Computed values

Formula  Space group  Method  Electronic DOS in a window of about ±0.4 eV centered on the Fermi energy [states/eV per atom]
YRhBC  P4/nmm  AM05  0.468